Computed values

At the LDA (VWN) level, fluorite-type cobalt disilicide [No. 225] (+2% biaxial strain in the (111) plane, other dimensions held) shows a calculated band gap of 0.00 eV.
At the PBEsol level, TiCuZnSn [No. 47] shows a density of states within about 0.2 eV of the Fermi energy of 0.423 states/eV per atom, an average Fermi velocity of 4.770 10⁵ m/s, an isotropic shear modulus μ (Hill approximation) of 66.69 GPa, a modulus of elasticity (Hill average) of 168.9 GPa, an isotropic Poisson ratio (VRH) of 0.266 and a longitudinal wave speed c_L in a polycrystal of 5.153 km/s.
According to r²SCAN+D3(BJ)-ATM, Mg2CdZnTe4 [No. 25] (+3.38% shear strain between [010] and [100]) has a strain energy of 1.068 meV atom⁻¹ and a shear stress of 0.314 GPa.
According to r²SCAN+SOC, Nb2Co [I4/mmm] has a density of states within about 0.2 eV of the Fermi energy of 0.834 states/eV per atom, a largest single-site spin moment (m_max) of 1.365 μ_B and a magnitude of the largest atomic orbital magnetic moment of 0.057 μ_B.